Computed values

At the DD-PBE0 on r²SCAN geometries level, interstitial Au in amorphous La2O3 (q = -1, EF = Eg/2 above the VBM, average of the lowest-energy sites of all cells) (remark: not checked against measurements; a learned potential made the glass; the glass settled further in some cells) shows a solution energy (against a free Au atom) of -1.35 eV.